DFT results

clean m-HfO2(-111), S atom (in SH; bonded to H, and to Hf of the surface) of reacted H2S (split into SH (on Hf) and H (on O)), at a coverage of 0.76/nm² | HSE06 ΔSCF on r²SCAN+rVV10 geometries (remark: not checked against measurements; other products may be lower) | S 2p3/2 CLS relative to S coordinated to 2 H in an isolated H2S molecule -3.42 eV
HF-mediated Sn–O bond scission in the SnO2 model cluster Sn(OH)3-OSn(OH)3 in water, 3 additional explicit H₂O, etchant at 1 mol L⁻¹, path starting with binding of the new group at the metal center | PBE0-D3(BJ)/SMD//B3LYP-D4 (remark: this method missed its lab check; includes the metal's uptake of water; the metal may hold too few waters; forms with a further bridge, which can be much lower, were left out) | Gibbs free energy of association of the separated reactants into the reactant complex at 25 °C -60.9 kJ mol⁻¹ | Gibbs energy change at 25 °C on going from the separated reactants to transition state 1 (Sn-F formation accompanied by 2 H transfers) -37.4 kJ mol⁻¹ | ΔG of the intermediate vs. separated reactants (bond intact, new ligand other than H2O on the metal, 25 °C) -92.3 kJ mol⁻¹ | ΔG‡(TS2) with respect to the separated reactants for Sn–O bond scission at 25 °C -48.4 kJ mol⁻¹ | ΔG of the product complex vs. separated reactants (25 °C) -69.5 kJ mol⁻¹
amorphous InGaZnO_x (In/Ga/Zn molar ratio 2/1/3), Zn atom (bonded to 5 O; 3.39 Å from the defect) at interstitial H (charge -1; as a hydroxyl; nearest metals Zn at 2.5 Å, Zn at 2.6 Å, In at 2.7 Å, In at 2.9 Å and Zn at 2.9 Å) | r2SCAN (remark: such values missed their lab check; a learned potential made the glass; it may ionize in a larger cell; metals trap two of the electrons, and in HSE06 such forms are almost never as stable as charge +1) | nuclear quadrupole coupling constant C_Q of ⁶⁷Zn -27.5 MHz | electric field gradient asymmetry parameter 0.53
[Pd(OH)4(H2O)2](aq), octahedral, S = 0 | ωB97M-V/SMD//B3LYP-D4 with no outer waters | lowest Wiberg index between palladium and a hydroxo ligand 0.45 | WBI_max(Pd–OH) 0.61 | lowest Wiberg index between palladium and an aqua ligand 0.21 | largest Pd–water Wiberg bond order 0.22